Simulation summary

compound & system & method & remark & effective correlation energy U (negative for negative-U behavior), charge state -1 [eV] \\
\hline
Si vacancy near the interface of SiO$_2$ on the polar faces of 4H-SiC (model 3) & 5.8 Å into 4H-SiC from interface 1 (Si face, (0001), 4H-SiC/SiO$_2$), site bonded to 4 C & TASK & one site in one model; the defect moves or rebonds away from this site; the same calculation in HSE06 missed its lab check & 0.99 \\